{"compound": "La4CS3", "space_group": "P2/c", "method": "DFT (r2SCAN)", "shear modulus [GPa]": 47.0, "E [GPa]": 119, "Poisson ratio (ν)": 0.27, "mass density [g/cm^3]": 5.58, "B [GPa]": 84.3, "universal anisotropy": 0.90}